First-principles data

MgMn₂O₄ (magnesium manganite) in R3m; r2SCAN meta-GGA (remark: not the ground state); net spin moment 1.14 μ_B/atom; vs experiment: MgMn2O4 (phase not stated): saturation moment per atom 0.029 μB (4.2 K, approximate)
MgZrCo2 in Fm-3m; GGA-PBEsol; bulk modulus 145 GPa
L10 NiFe in P4/mmm, [001], [100] shear strain component = +1.12%; EAM (force field); elastic strain energy 1.338 meV atom⁻¹; σ_shear 3.703 GPa
Ba₂MgCdAs₄ in I4̄m2; PET-MAD-S 1.6 (machine-learned potential); atomic volume 27.0 A^3/atom